Simulation summary

intermetallic Cu₆GaSn (P3̄m1) (2 + 2 superlattice) was studied in PBE, where its formation energy equals -0.04 eV per atom.